Calculations on NdHSe [P4/nmm] with r2SCAN+rVV10 yield an atomic volume of 18.4 Å3/atom.